DFT-r2SCAN predicts that a Zn atom (neighbours O at 1.92, 2.05, 2.08, 2.10 and 2.11 Å; nearest metal Zn at 2.97 Å) in amorphous In-Zn oxide (In:Zn = 2:1) (defect-free, quenched sample 1) (remark: not checked against measurements; a learned potential made the glass) has an initial-state ΔBE(Zn 1s) vs. the Zn mean in the defect-free film of -0.62 eV.